First-principles data

Task: estimate the r2SCAN on HSE06 geometries result for a native Zr interstitial (Zr$_{\mathrm{i}}$) in m-ZrO$_{2}$ (charge +1, spin 1/2, about C1 symmetry, nucleus: Zr with 7 O at 2.13 to 2.44 Å and 2 Zr at 2.57 to 2.76 Å, part of the defect and with the most spin).
Answer: net spin on the atom (in its Voronoi cell) 0.347 electrons

Q: What does DD-PBE0 on HSE06 geometries give for Se incorporated on the O sublattice (Se$_{\mathrm{O}}$) in ZnO (charge +1, spin 1/2, about C1 symmetry, nucleus: Se with 4 Zn at 2.38 to 2.49 Å, part of the defect and with the most spin)?
A: The net spin on the atom (in its Voronoi cell) is 0.524 electrons.

Task: estimate the DD-PBE0 on HSE06 geometries result for O incorporated on the C sublattice paired with P incorporated on the Si sublattice (O$_{\mathrm{C}}$–P$_{\mathrm{Si}}$) in 4H-SiC (4H polytype, charge +2, spin 1/2, on the hexagonal site of C and the quasi-cubic site of Si, about Cs symmetry, nucleus: Si with 4 C at 1.87 to 1.92 Å, 3.09 Å from the atom with the most spin, mean of 2 alike).
Answer: net spin on the atom (in its Voronoi cell) 0.007 electrons

Task: estimate the r2SCAN on HSE06 geometries result for substitutional As paired with substitutional Pt (As$_{\mathrm{Si}}$–Pt$_{\mathrm{Si}}$) in Si (charge 0, spin 1/2, about Cs symmetry, nucleus: Si with 3 Si at 2.34 to 2.36 Å and 1 As at 2.38 Å, 3.88 Å from the atom with the most spin, mean of 2 alike).
Answer: net spin on the atom (in its Voronoi cell) 0.018 electrons